formula	symmetry	system	method	remark	result
cubic Cu	Fm$\bar{3}$m	kink in the A step (close-packed, with a square microfacet) on the (111) surface, derived from the unreconstructed high-index (9 7 13) face with one kink every 6.3 Å and 8.5 Å wide terraces	DFT (PBEsol)	the same calculation in r2SCAN+rVV10 missed its lab check	kink creation energy 149 meV; estimated mean separation of thermally excited kinks (25 °C, independent-kink approximation) 42 nm; estimated mean separation of thermally excited kinks (200 °C, independent-kink approximation) 5.1 nm; estimated mean separation of thermally excited kinks (400 °C, independent-kink approximation) 1.9 nm
Ir	Fm-3m	kink in the B step (close-packed, with a triangular microfacet) on the (111) surface, unreconstructed, from the vicinal (9 11 5) surface with kinks 6.8 Å apart and terraces 7.8 Å wide	RPBE on rescaled PBEsol geometries	the same calculation in r2SCAN+rVV10 missed its lab check; not converged with the slab's thickness or the k-mesh	kink creation energy 307 meV; estimated mean separation of thermally excited kinks (25 °C, independent-kink approximation) 21000 nm; estimated mean separation of thermally excited kinks (200 °C, independent-kink approximation) 250 nm; estimated mean separation of thermally excited kinks (400 °C, independent-kink approximation) 27 nm
cubic Mo	Im$\bar{3}$m	kink in the step along [001] on the (110) surface, derived from the unreconstructed high-index (14 7 $\bar{1}$) face with one kink every 10.9 Å and 6.6 Å wide terraces	DFT (PBEsol)	the same calculation in r2SCAN+rVV10 missed its lab check; not converged with the slab's thickness or the k-mesh; negative in at least one functional, perhaps from numerical error or the kinks' interaction	kink creation energy 3 meV
Rh	Fm-3m	kink in the B step (close-packed, with a triangular microfacet) on the (111) surface, unreconstructed, from the vicinal (13 15 7) surface with kinks 9.3 Å apart and terraces 7.7 Å wide	LDA on rescaled PBEsol geometries	the same calculation in r2SCAN+rVV10 missed its lab check	kink creation energy 299 meV; estimated mean separation of thermally excited kinks (25 °C, independent-kink approximation) 15000 nm; estimated mean separation of thermally excited kinks (200 °C, independent-kink approximation) 200 nm; estimated mean separation of thermally excited kinks (400 °C, independent-kink approximation) 23 nm
cubic Ag	Fm$\bar{3}$m	kink in the step along [011] on the (100) surface, derived from the unreconstructed high-index (29 $\bar{5}$ 3) face with one kink every 11.5 Å and 10.4 Å wide terraces	DFT (PBEsol)	the same calculation in r2SCAN+rVV10 missed its lab check; not converged with the slab's thickness or the k-mesh	kink creation energy 104 meV; estimated mean separation of thermally excited kinks (25 °C, independent-kink approximation) 8.6 nm; estimated mean separation of thermally excited kinks (200 °C, independent-kink approximation) 2.1 nm; estimated mean separation of thermally excited kinks (400 °C, independent-kink approximation) 1.2 nm